Computed values

Within rev-vdW-DF2, the CH₃CHCH adsorbate on the Ni/Si-terminated NiSi(111) facet (remark: this method missed its lab check) is found to have a reaction energy of formation from gaseous CH₄ and gaseous H₂ of 1.41 eV.

the cleavage of adsorbed SiH₃I into adsorbed SiH₃ and one I adatom on the Si-terminated (021) face of TiSi₂ in the C49 structure (lattice constants ordered a < c < b) was studied in RPBE//rev-vdW-DF2 (remark: it probably has a faster way to split; the saddle is mainly another motion than the bond's breaking; further bonds break past the saddle), where its transition-state energy relative to the gas-phase reactant equals 0.39 eV.